## K2VBr4Cl2 (C2/m)
HSE06 hybrid DFT results
calculated band gap: 1.80 eV

## K3 Pu2 Se6 Y1 (C2/m)
r²SCAN+rVV10 shifted to the HSE06 gap results
refractive index at long wavelengths: 2.19
electronic permittivity: 4.81
refractive index at 589 nm: 2.30
birefringence at long wavelengths: 0.180
birefringence at 589 nm: 0.249
onset of direct absorption at 1 per μm: 2.73 eV

## Bi1 Mn2 O6 Sr1 (I4mm)
r²SCAN+U results
mean Bader charge (Sr): 1.64 e
mean Bader charge (Bi): 1.93 e
mean Bader charge (Mn): 1.91 e
mean Bader charge (O): -1.23 e

## Li1 O4 Rh1 Zr1 (Imma)
r²SCAN shifted to the HSE06 gap results
onset of direct absorption at 1 per μm: 3.73 eV
calculated onset above band gap: 0.70 eV
onset of direct absorption at 10 per μm: 3.98 eV
direct absorption at 589 nm: 0.00 per μm
efficiency of an ideal solar cell 0.5 μm thick by direct absorption: 0.5 %

## Cr1 Fe1 Ga1 Mn1 (F-43m)
r2SCAN meta-GGA results
plasma frequency: 2.92 eV
rms Fermi velocity: 2.57 ×10⁵ m/s
resistivity times mean free path: 17.7 ×10⁻¹⁶ Ω m²
spin polarisation of current: 87 %

## barium cerium(IV) phosphate (C2/c)
r2SCAN meta-GGA results
field gradient Vzz (Ba): -9.13 ×10²¹ V/m²
field gradient's asymmetry (Ba): 0.38
quadrupole coupling size (Ba): 52.1 MHz
highest NQR line (Ba): 26.7 MHz
field gradient Vzz (Ce): 12.8 ×10²¹ V/m²
field gradient's asymmetry (Ce): 0.06

## Ge4 La2 Ni1 Pd3 (P-4m2)
r2SCAN meta-GGA results
reflectance (450 nm): 42 %
reflectance (550 nm): 49 %
reflectance (633 nm): 51 %
reflectance (650 nm): 51 %

## Bi2SF4 (P42/mnm)
r2SCAN meta-GGA results
gap slope with pressure: -9.9 meV/GPa
calculated gap slope with log volume: 1.06 eV
calculated least direct gap slope with log volume: 0.60 eV
hydrostatic bulk modulus: 107 GPa

## K1 Rb1 Te5 (Cm)
r²SCAN+rVV10 shifted to the HSE06 gap results
refractive index at 589 nm (at 42° from a): 2.01
refractive index at 589 nm (along b): 4.86
refractive index at 589 nm (at 15° from c): 5.05

## Fe1 Ni2 S4 (Fd-3m)
r2SCAN meta-GGA results
site moments (Ni): -0.86 μB
site moments (Fe): 3.18 μB

## Ge2 Nd1 Ni1 (Cmcm)
r2SCAN meta-GGA results
colour CIELAB (L*): 74
colour CIELAB (a*): 1
colour CIELAB (b*): 0.00
colour CIELAB (C*): 1

## Li1 Na2 P1 Se4 (I-4)
r²SCAN+rVV10 results
mean electron mass: 0.71 m_e